{"formula": "Zn3Ru8Te19", "sg": "Pmn21", "xc": "r2SCAN+rVV10", "net magnetization [μ_B/atom]": 0.00}
{"formula": "barium monogermanide (BaGe)", "sg": "Cmcm, no. 63", "xc": "r2SCAN meta-GGA", "net magnetization [μ_B/atom]": 0.00}
{"formula": "rutile MgF2", "sg": "P42/mnm", "xc": "BSE on r2SCAN", "linear dichroism in F K-edge XAS [Mb]": 0.62, "E_CBM − E_peak for the first F K-edge XANES peak (BSE) [eV]": 0.6}
{"formula": "chalcopyrite BeCN2 (102) surface", "sg": "I-42d, no. 122", "xc": "r2SCAN meta-GGA", "specific surface energy [J/m^2]": 2.03}
{"formula": "Ga4Sb3As", "sg": "P-43m, no. 215", "xc": "HSE06 hybrid DFT", "polar optical phonon scattering rate of channel electrons [per ps]": 3.6}
{"formula": "ZrNiBeB (zirconium nickel beryllium boride)", "sg": "Cmcm, no. 63", "xc": "r2SCAN meta-GGA", "net magnetization [μ_B/atom]": 0.00}
{"formula": "Cs2Rb3KTa2O8 (10-10) surface", "sg": "R3, no. 146", "xc": "r2SCAN meta-GGA", "specific surface energy [J/m^2]": 0.24}
{"formula": "ScAl2MoO6", "sg": "R-3m", "xc": "r2SCAN+U", "net magnetization [μ_B/atom]": 0.00}
{"formula": "TiMnFeSi (titanium manganese iron silicide)", "sg": "F-43m, no. 216", "xc": "r2SCAN meta-GGA", "K0 [GPa]": 237}
{"formula": "Rb2ZrAs2 (rubidium zirconium arsenide)", "sg": "Ibam, no. 72", "xc": "an optimally tuned hybrid (PBE-based)", "tuned fraction of short-range exact exchange [%]": 26.9, "position variance ⟨r²⟩ − ⟨r⟩² of the tuning Wannier function [Å²]": 3.64}
{"formula": "In6Ga2SeS7", "sg": "Pm, no. 6", "xc": "r2SCAN+rVV10", "net magnetization [μ_B/atom]": 0.00}
{"formula": "CoRh3O6 (cobalt rhodium oxide)", "sg": "R3, no. 146", "case": "temperature: 300", "xc": "r2SCAN meta-GGA", "LTC in the direction of easiest heat flow at 300 K from the phonon Boltzmann equation at the r2SCAN level [W/m·K]": 53.90, "average LTC at 300 K excluding isotope scattering, from r2SCAN Boltzmann transport calculations [W/m·K]": 52.86, "4-phonon to total scattering rate ratio for heat-carrying modes (phonon BTE, r2SCAN, 300 K) [%]": 1.0, "κ-weighted median phonon MFP (r2SCAN, BTE, 300 K) [nm]": 179.0, "κL along a at 300 K (BTE, r2SCAN) [W/m·K]": 52.30, "r2SCAN lattice thermal conductivity κL in the b direction at 300 K from the phonon Boltzmann equation [W/m·K]": 52.30}